First-principles data

Compound, Symmetry, Method, Formation energy [eV per atom]
tetragonal thorium diantimonide, I4/mmm, r2SCAN+rVV10, -0.90
monoclinic C1 Ga1 N5 Sr4, P2₁/c, DFT (r2SCAN), -0.88
hexagonal Ca1 O2 Sr1, P6₃/mmc, DFT (r2SCAN), -3.05
Zr2SnH, I4/mcm, DFT (r2SCAN), -0.63
tetragonal Be1 Pd2 Si1 Y1, I4mm, DFT (r2SCAN), -0.78
Cu2BeSiSe4, I-4, DFT (r2SCAN), -0.51
tetragonal Cl1 Cu2 I1, I4̄2d, r2SCAN+rVV10, -0.36
orthorhombic O6 Rb2 Ti1 U1, Amm2, DFT (r2SCAN), -2.91
monoclinic O5 Te1 Tl1 V1, Cc, r2SCAN+rVV10, -1.73
tetragonal Cu2 Si2 Sr1, I4/mmm, r2SCAN+rVV10, -0.39
trigonal Br2 Sn2 Te1, P3̄m1, r2SCAN+rVV10, -0.56
hexagonal Au2 Mo1, P6/mmm, DFT (r2SCAN), 0.32